{"compound": "Y_Ni at the NiSi2(110)/Si(110) interface", "system": "1.59×10¹⁴ atoms/cm²", "method": "hybrid DFT (HSE06)", "remark": "another sort of site lies lower; a lone dopant may differ; an idealized interface; the same calculation in r2SCAN failed its lab check", "segregation energy from bulk NiSi2 [eV]": -2.04, "dopant-induced shift of the electron Schottky barrier [eV]": -0.23}